Calculated properties

According to HSE06, B substituting for C in La2Ru2CGe2 (C2/m) (1 in 4) has a density of states within about 0.4 eV of the Fermi energy of 0.341 states/eV per atom.

At the PBEsol level, a neutral Ti vacancy defect (Vac_Ti) (4-fold site) in BaTi4O6 (P4/mmm, tetragonal) (33-site supercell) shows a density of states within about 0.4 eV of the Fermi energy of 0.381 states/eV per atom.

According to rev-vdW-DF2, BaPdAuGe2 (Cmme, orthorhombic) has a density of states within about 0.4 eV of the Fermi energy of 0.518 states/eV per atom.

At the HSE06 level, AgAl5 (P-3m1, trigonal) shows a density of states within about 0.4 eV of the Fermi energy of 0.333 states/eV per atom.

At the PBEsol level, HfZrMoIr (F-43m) shows a density of states within about 0.4 eV of the Fermi energy of 0.755 states/eV per atom.

According to r2SCAN, a Li-on-Zn substitution (Li_Zn) (5-fold site) in Ca2Pt4Zn3Sn (P-4m2, tetragonal) (1 out of 12) has a density of states within about 0.4 eV of the Fermi energy of 0.353 states/eV per atom.

According to rev-vdW-DF2, Ca3Pt4Zn7 (P-1, triclinic) has a density of states within about 0.4 eV of the Fermi energy of 0.383 states/eV per atom.

At the TASK level, a neutral Rh vacancy defect (Vac_Rh) (4-fold site) in Yb4Rh7Ge6 (Im-3m, cubic) (34-site supercell) (remark: 4f moments left out) shows a density of states within about 0.4 eV of the Fermi energy of 0.328 states/eV per atom, a M_tot per cell of 0.011 Bohr magnetons and a maximum site-projected spin moment of 0.001 Bohr magnetons.

According to r2SCAN+SOC, Ta3B2 (P4/mbm, tetragonal) has a density of states within about 0.4 eV of the Fermi energy of 0.272 states/eV per atom.

According to rVV10, a Nb-on-Ta substitution (Nb_Ta) in ZrTaSe2Te2 (P-3m1, trigonal) (14.3% Nb substitution) (remark: doubtful: the cells may differ in a second way, such as a distortion that only some of them made, so their differences needn't come from the stated change) has a density of states within about 0.4 eV of the Fermi energy of 0.443 states/eV per atom.

According to r2SCAN, a C-on-N substitution (C_N) (site 2 of 2) in Hf2Ti3N4 (P-3m1, trigonal) (1 out of 16) has a density of states within about 0.4 eV of the Fermi energy of 0.430 states/eV per atom.

At the HSE03 level, a neutral Y self-interstitial (Y_i) in Y3RhSi3 (P-1, triclinic) (28-site supercell) shows a density of states within about 0.4 eV of the Fermi energy of 0.433 states/eV per atom.